Computed values

We ran r²SCAN+rVV10 on CsScP₂Se₇ (space group C2, monoclinic) and found that its band centre from the valence band top (filled shells, Se 4p) is -1.99 eV.
We ran r²SCAN on LuAgS₂ (space group I4₁/amd, tetragonal) and found that its band centre from the valence band top (filled shells, S 3p) is -3.72 eV.